DFT results

1. HfN (Fm-3m), Be on Hf's site, rich limits set by the pure elements or spontaneous vacancies, ignoring other compounds: PBEsol on r2SCAN geometries (remark: not checked against measurements) defect formation energy of dissolved Be, Hf-rich chemical potentials, bulk Be reference 2.34 eV, defect formation energy of dissolved Be, N-rich chemical potentials, bulk Be reference 0.44 eV